First-principles data

* Sc3CoZn2 (P4/mmm): PBEsol volume 16.8 Å³/atom
* BaLa2Co (P-3m1), (11-20) surface, 4.1 Å film: HSE06 (remark: doubtful: it includes the strain energy of another functional's geometry) surface energy 0.68 J/m2
* Zr2BN (Cmcm), (001) surface, 4.8 Å film: BEEF-vdW density of states within about 0.2 eV of the Fermi level 0.603 states/eV per atom
* Rb3MgH5 (I4/mcm), gallium-on-magnesium substitution, 1-in-4 replacement: PBEsol substitution energy 1.32 eV
* HfNiGe2 (Pmn21): MACE-MPA-0 (machine-learned potential) volume 16.2 Å³/atom
* YRuZn2 (I4/mmm): r2SCAN+rVV10 density of states within about 0.4 eV of the Fermi level 0.347 states/eV per atom
* FeCoGa(100) surface (I4mm), 4.3 Å thick film: HSE12s (remark: doubtful) work function 3.73 eV
* InGaS2 (C2/c): r2SCAN volume 24.8 Å³/atom
* LaNiO2 (P4/mmm): PBEsol+DMFT largest lasting moment of a d shell in the paramagnet 0.803 μB, largest instantaneous moment of a d shell 1.082 μB
* MgAuZn2(100) surface (I-4m2), 12.2 Å thick film: HSEsol+SOC (remark: doubtful: it includes the strain energy of another functional's geometry) surface energy 1.11 J/m2
* Rb2LaOsO6 (Fm-3m), Ba substituting for La, 1 in 4: AM05 (remark: doubtful: it includes the strain energy of another functional's geometry) substitution energy 2.51 eV
* ordered Sr0.5Ca0.5Ag (Pmma), neutral strontium vacancy defect, 32-atom supercell, referenced to the pure elements: HSE06 (remark: doubtful: it includes the strain energy of another functional's geometry) defect formation energy 1.81 eV
* C15b MgYNi4, neutral magnesium vacancy defect, 24-atom supercell, referenced to the pure elements: PET-OMat-S (machine-learned potential) defect formation energy 1.49 eV
* Mo2V2S5Se3 (Pm), Sb substituting for V (next to 1 S and 5 Se), 1 in 4: r2SCAN+rVV10 density of states within about 0.4 eV of the Fermi level 0.397 states/eV per atom, spin polarisation near the Fermi level -2.60 %, largest spin moment on one atom 0.968 μB
* BaPtGe3(100) surface (I4mm), 4.6 Å thick film: PET-OMAD-S (machine-learned potential) surface energy 0.74 J/m2
* tetragonal strontium hafnium oxide, iridium-on-strontium substitution, 1-in-6 replacement: MACE-MPA-0 (machine-learned potential) substitution energy 9.76 eV